Compound, Space group, Theory, Remark, Result, measured
LiMg2Ga, Fm-3m, DFT (r2SCAN), -, r2SCAN work of adhesion to Mg(0001) 1.08 J m⁻²; r2SCAN interface energy with Mg(0001) 0.21 J m⁻²; r2SCAN wetting ratio with Mg(0001) 0.886, -
"Sr3Sn2O7(100)/GaAs(110) junction, coincidence cell 2", -, r2SCAN+rVV10 with HSE06 band edges, -, valence-band edge of Sr3Sn2O7 above that of GaAs -2.21 eV; conduction-band edge of Sr3Sn2O7 above that of GaAs 0.612 eV, -
K on AlGaAs2(001), -, DFT (r2SCAN), -, interfacial energy per unit area (γ_int) -0.312 J m⁻², -
FeAs2(010)/ZrSe3(001) junction, -, r2SCAN+rVV10, -, work of separation 0.202 J m⁻²; shortest interatomic distance across the interface 2.58 angstrom; interface dipole potential step ΔV 0.101 eV, -
GeAsSe(001)/ZrGeO4(001) junction, -, r2SCAN+rVV10 with HSE06 band edges, -, valence-band edge of GeAsSe above that of ZrGeO4 2.38 eV; conduction-band edge of GeAsSe above that of ZrGeO4 -1.16 eV, -
"RbNdS2(0001)/MgB4(100) junction, coincidence cell 2", -, r2SCAN+rVV10, -, work of separation 0.543 J m⁻²; shortest interatomic distance across the interface 2.72 angstrom; interface dipole potential step ΔV -3.22 eV, -
Ag2GeS3(010)/BaZnO2(10-10) junction, -, r2SCAN+rVV10 with HSE06 band edges, -, valence-band edge of Ag2GeS3 above that of BaZnO2 0.440 eV; conduction-band edge of Ag2GeS3 above that of BaZnO2 -1.92 eV, -
Pm-3m ThTe(111) on P63/mmc MoS2(0001), -, r2SCAN+rVV10 with HSE06 band edges, this method failed a lab check: a barrier's change between two metals on one substrate, electron Schottky barrier 0.433 eV; hole Schottky barrier 1.01 eV, -
RhSi, P21/c, DFT (r2SCAN), -, E_form -0.8 eV/atom, "RhSi (P213): formation enthalpy -122.17 kJ/mol, or -0.63312 eV/atom"
C2/c Y2SiO5(10-1) on P63mc CdS(10-10), -, r2SCAN+rVV10 with HSE06 band edges, -, valence-band edge of Y2SiO5 above that of CdS -1.81 eV; conduction-band edge of Y2SiO5 above that of CdS 2.56 eV, -
CsPbF3(110)/Si(110) junction, -, r2SCAN+rVV10, -, work of separation 1.02 J m⁻²; shortest interatomic distance across the interface 1.67 angstrom; interface dipole potential step ΔV -1.53 eV, -
Cr(110) on TaC(110), -, r2SCAN+rVV10, -, work of separation 4.60 J m⁻²; interfacial work of adhesion (bounded above by 2γ of the metal) 4.60 J m⁻²; equilibrium wetting angle θeq 62.1 deg; separation between the metal and substrate slabs 1.80 angstrom, -
Fm-3m PaAs(100) on P-4m2 InGaAs2(001) [zincblende (100)], -, r2SCAN+rVV10, -, shortest interatomic distance across the interface 2.88 angstrom; interface dipole potential step ΔV -0.978 eV, -
NbP(101)/BeO(11-20) junction, -, r2SCAN+rVV10, this method failed a lab check: work of separation, work of separation 0.709 J m⁻², -
"InTaO4(11-1)/Ba2TiO4(001) junction, coincidence cell 2", -, r2SCAN+rVV10, -, work of separation 1.02 J m⁻²; shortest interatomic distance across the interface 1.98 angstrom; interface dipole potential step ΔV 2.52 eV, -
CaGe2O5(100)/Ta2O5(110) junction, -, r2SCAN+rVV10 with HSE06 band edges, -, valence-band edge of CaGe2O5 above that of Ta2O5 -0.484 eV; conduction-band edge of CaGe2O5 above that of Ta2O5 -0.501 eV, -
ScCu2Zn4, I4/mmm, DFT (r2SCAN), -, magnetic moment per atom 0.0 μ_B/atom, -
Ta(110)/LiB3O5(100) interface, -, r2SCAN+rVV10 with HSE06 band edges, this method failed a lab check: a barrier's change between two metals on one substrate, electron Schottky barrier 3.25 eV; hole Schottky barrier 5.17 eV, -
CuAl(001)/RbTbS2(10-14) interface, -, r2SCAN+rVV10 with HSE06 band edges, this method failed a lab check: a barrier's change between two metals on one substrate; 4f levels left out, electron Schottky barrier 0.893 eV; hole Schottky barrier 2.23 eV, -
SrGa4(101)/SnSe(100) (Pnma) interface, -, r2SCAN+rVV10 with HSE06 band edges, this method failed a lab check: a barrier's change between two metals on one substrate, electron Schottky barrier -0.0887 eV; hole Schottky barrier 1.07 eV, -
P63/mmc Ru(10-10) on Pm-3m SrZrO3(100), -, r2SCAN+rVV10 with HSE06 band edges, this method failed a lab check: a barrier's change between two metals on one substrate, electron Schottky barrier 2.14 eV; hole Schottky barrier 2.71 eV, -
SrGa4(112)/CuAl(001) junction, -, r2SCAN+rVV10, -, work of separation 1.99 J m⁻²; shortest interatomic distance across the interface 2.35 angstrom; junction contact potential -0.655 eV, -
Lu2WO6(100)/Cu2ZnSnS4(100) junction, -, r2SCAN+rVV10, -, shortest interatomic distance across the interface 1.90 angstrom, -
I4/mmm Sr4P2O(001) on Fm-3m MgO(100), -, r2SCAN+rVV10, -, work of separation 0.535 J m⁻²; shortest interatomic distance across the interface 2.65 angstrom; interface dipole potential step ΔV 0.154 eV, -